{"formula": "In6N2PAs3", "sg": "P1", "case": "neutral N vacancy (site 2 of 2), 24-atom cell, from the pure elements", "xc": "HSE", "remark": "doubtful: it includes the strain energy of another functional's geometry", "formation energy [eV]": 0.5}